Computed values

## hexagonal Rb3As, -1% biaxial strain in the (0001) plane
DFT-PBE results
wavenumber of the lowest-lying optical phonon at the Brillouin zone centre (negative if imaginary): 35.83 cm⁻¹

## tetragonal TlGaBi2 (space group P4/mmm), -1.6% uniaxial strain along [100]
DFT-PBE results
calculated band gap Eg: 0.00 eV